DFT results

compound & case & functional & remark & (+1/0) charge transition level above the VBM of amorphous In$_3$GaZn$_2$O$_8$ [eV] \\
\hline
substitutional aluminum (Al_In) near the interface in an amorphous HfO$_2$-on-In$_3$GaZn$_2$O$_8$ stack, both layers amorphous & in the amorphous In$_3$GaZn$_2$O$_8$, 1.5 Å away from interface 1 & r2SCAN & one site in one model; one charge is only metastable; the glass itself may hold the carrier; the same calculation in HSE06 missed its lab check & -0.14 \\